Simulation summary

| Compound | Space group | Case | Method | Remark | κph at 300 K for a 20 nm phonon-boundary scattering length [W/mK] | κph at 300 K for a 100 nm phonon-boundary scattering length [W/mK] | κph at 300 K for a 1000 nm phonon-boundary scattering length [W/mK] |
|---|---|---|---|---|---|---|---|
| diamond-cubic Ge | Fd-3m | Se on Ge's site, charge +1, 1 unpaired electron, no free-carrier scattering, 1e20 defects/cm³ | r2SCAN + T-matrix and Boltzmann transport | this method missed its lab check on dopants that give free carriers; leaves out scattering by the defect's spin or reorientation; sensitive to a small gap between the defect's levels | 6.94 | 13.0 | 21.0 |